Simulation summary

Calculations on the F-43m phase of InAs with Ga-for-In substitution at 6.25% of the In positions (doping level 1.1×10²¹ cm⁻³) (periodic array of neutral dopants, at the undoped r2SCAN+rVV10 lattice, no spin-orbit coupling) with TASK on r2SCAN geometries (remark: not checked against measurements) yield a shift of the valence band edge on doping (aligned at the host's cores) of -0.014 eV, a spectral weight kept by the valence band edge of 99 %, a share of the valence band edge on Ga of 1.1 %, a shift of the conduction band edge on doping (aligned at the host's cores) of -0.068 eV, a spectral weight kept by the conduction band edge of 99 % and a share of the conduction band edge on Ga of 4.6 %.